DFT results

formula & symmetry & case & theory & lowest optical phonon at the zone centre (negative if imaginary) [cm⁻¹] \\
\hline
Au4Si & I-42m & -4.5% uniaxial strain along [110] & LDA & 28.81 \\